{"formula": "cubic Mn₆InGaC₂", "sg": "No. 225", "case": "+2% [001] uniaxial strain", "xc": "AM05", "magnetic moment [μB per atom]": 1.6}
{"formula": "orthorhombic Cr₂MoFe₆Si₃", "sg": "No. 71", "xc": "GGA-PBEsol", "magnetic moment [μB per atom]": 0.5}
{"formula": "tetragonal MnRh₂Al₃", "sg": "No. 123", "case": "+1.5% biaxial strain parallel to (001), zero out-of-plane strain", "xc": "HISS", "remark": "doubtful: the cell isn't fully relaxed", "magnetic moment [μB per atom]": 0.6}
{"formula": "BeMn3Se4", "sg": "Cm", "xc": "DFT-LDA", "magnetic moment [μB per atom]": 0.0}